Y4CNS2 in P2/m, -0.8% biaxial strain in the (001) plane by r2SCAN => longest center-to-vertex distance in the N coordination polyhedron 2.495 Å, strain perpendicular to the (001) plane 0.492 %
AgC4N3 in Ima2 by rev-vdW-DF2 => longest center-to-vertex distance in the N coordination polyhedron 1.172 Å
La2Ni4Sb2CN in C2/m, [010] axis strained uniaxially by -1.5% by r2SCAN => longest center-to-vertex distance in the N coordination polyhedron 1.921 Å, average lateral strain 0.525 %
AgC2N3 in Pnma, -1.2% (100) biaxial strain by r2SCAN => longest center-to-vertex distance in the N coordination polyhedron 1.287 Å, strain perpendicular to the (100) plane 0.756 %
C2H6N10S2 in P-1 by r2SCAN+D3(BJ) => longest center-to-vertex distance in the N coordination polyhedron 1.362 Å
BiMoN3 in Ama2, [100] axis strained uniaxially by +2% by HSE06 => longest center-to-vertex distance in the N coordination polyhedron 2.072 Å, average lateral strain -0.866 %
C2H9N4O4P in Cc, under 1 GPa pressure by HSE06+D3 => longest center-to-vertex distance in the N coordination polyhedron 1.034 Å, ΔV/V0 -4.787 %
orthorhombic ZnGeN2 in Pna21, [100] axis strained uniaxially by +1.5% by r2SCAN => longest center-to-vertex distance in the N coordination polyhedron 2.055 Å, average lateral strain -0.366 %
C9H5N in P-1, at 1 GPa by r2SCAN+D3(BJ) => longest center-to-vertex distance in the N coordination polyhedron 1.336 Å, ΔV/V0 -7.626 %
C14H18Br2At2N2 in P-1 by r2SCAN => longest center-to-vertex distance in the N coordination polyhedron 1.355 Å
C9H8ClNO3 in P-1, under 3 GPa pressure by HSE06+D3 => longest center-to-vertex distance in the N coordination polyhedron 1.372 Å, ΔV/V0 -14.82 %
C12H10Cl2HgN2O4 in P-1 by HSE06+D3 => longest center-to-vertex distance in the N coordination polyhedron 1.333 Å
Lu2C2N4O in C2/c, -1% (001) biaxial strain by HSE06 => longest center-to-vertex distance in the N coordination polyhedron 1.227 Å, strain perpendicular to the (001) plane 0.642 %
SnSiN2 in Ima2 by r2SCAN => longest center-to-vertex distance in the N coordination polyhedron 1.792 Å
C31H19N3 in Cc, -1% (001) biaxial strain by rVV10 => longest center-to-vertex distance in the N coordination polyhedron 1.419 Å, strain perpendicular to the (001) plane 1.500 %
Na2CN2 in C2/m, +1% biaxial strain in the (001) plane by HSE06 => longest center-to-vertex distance in the N coordination polyhedron 1.232 Å, strain perpendicular to the (001) plane -0.704 %
thiourea (CH4N2S) phase VI in Pnma, under 3 GPa pressure by r2SCAN+D3(BJ) => longest center-to-vertex distance in the N coordination polyhedron 1.020 Å, ΔV/V0 -13.28 %
C28H15N5 in P-1, under 2 GPa pressure by rVV10 => longest center-to-vertex distance in the N coordination polyhedron 1.169 Å, ΔV/V0 -10.02 %
C18H10Cl2N2O4 in P21/c, under 3 GPa pressure by r2SCAN+D3(BJ) => longest center-to-vertex distance in the N coordination polyhedron 1.084 Å, ΔV/V0 -11.42 %
C10H8N2 in P21/c, [001] axis strained uniaxially by +3% by HSE06+D3 => longest center-to-vertex distance in the N coordination polyhedron 1.169 Å
C7H3ClN2O2 in P-1, at 3 GPa by r2SCAN+D3(BJ) => longest center-to-vertex distance in the N coordination polyhedron 1.224 Å, ΔV/V0 -14.17 %
Sr2TaNO3 in Immm, -1.5% (001) biaxial strain by HSE06 => longest center-to-vertex distance in the N coordination polyhedron 1.996 Å, strain perpendicular to the (001) plane 0.944 %
InGa2Sc3N6 in Amm2, +1% (001) biaxial strain by r2SCAN => longest center-to-vertex distance in the N coordination polyhedron 2.309 Å, strain perpendicular to the (001) plane -1.041 %
Si2CN4 in Aea2, [010] axis strained uniaxially by +0.5% by HSE06 => longest center-to-vertex distance in the N coordination polyhedron 1.730 Å, average lateral strain -0.219 %